Simulation summary

Compound & Symmetry & Theory & Result \\
\hline
RbGa(SeO4)2 & C2/m & HSE06 & calculated minimum vertical gap between the valence and conduction bands 5.17 eV; calculated Eg^SOC 5.06 eV \\
LaTiNbO6 & Pna2_1 & r2SCAN & valence-band separation Ev1 − Ev2 0.00 eV \\
Zn2SnSiN4 & I-4 & r2SCAN & incompressibility 180 GPa \\
Zr6C3ON2 & C2/m & r2SCAN & bare intraband plasma frequency ħω_p 4.97 eV; lowest principal unscreened plasma frequency 4.21 eV; lowest bulk plasmon energy 16.29 eV; plasmonic quality factor −ε1/ε2 at 633 nm 1.2; solar-weighted absorptance of an optically thick sample 38 %; T_lum (film thickness 10 nm) 65 % \\